Simulation summary

According to mBEEF, A15 Ti3Ir (Pm-3n) has an electronic density of states near the Fermi level (within about 0.4 eV) of 1.281 states/eV per atom.

At the HSE06 level, Cr2W3 (110) (P4/mmm) (4.3 Å thick layer) shows an electronic density of states near the Fermi level (within about 0.2 eV) of 0.723 states/eV per atom.

At the r2SCAN+D3(BJ)-ATM level, a neutral vacancy on the Sb sublattice (site 3 of 3) in Ga5InAs3Sb3 (Pmm2) (24-atom cell, chemical potentials of the pure elements) shows a defect formation energy of 2.92 eV.

At the r2SCAN+SOC level, the (10-10) surface of ScPd6Sn2 (P-62m) (19.4 Å film) shows a work function of 4.68 eV.

According to PBEsol, a neutral vacancy on the Pd sublattice (site 3 of 3) in Sn3GaPd4Y2 (P-4m2) (30-atom cell, chemical potentials of the pure elements) has a defect formation energy of 1.03 eV.

According to vdW-DF-cx, the (010) surface of Sc6Sb3AsSe2 (C2/m) (5.9 Å film) (remark: doubtful: it includes the strain energy of another functional's geometry) has a specific surface energy of 1.20 J m-2.

According to r2SCAN, a (110)-oriented slab of Ag4NiSc5 (slab thickness of about 9 Å, surface indexed in the ordered cell) has a work function of 3.50 eV.

According to PBEsol, neutral Si on the Co site in Al3Co3Si (R-3m) (28-atom cell, chemical potentials of the pure elements) has a defect formation energy of 2.14 eV.